According to WC, BCGaRh₂Y [Fmm2] (remark: doubtful: it includes the strain energy of another functional's geometry) has a ΔH_mix relative to YRh₂B₂C (I4/mmm) and YRh₂Ga₂C (I4/mmm) of -1.981 meV/atom.